First-principles data

La4TeSe2S5 (P1) was studied in GAM, where its formation energy equals -1.41 eV per atom.
Within DFT-HSE06, a neutral indium-site vacancy in In2Se5 (I4/m) (28-atom supercell) is found to have a computed widest gap near the Fermi level of 1.294 eV, a computed gap between filled and empty levels of 0.078 eV, a net spin moment of the cell of 2.999 μB and a largest spin moment on one atom of 0.218 μB.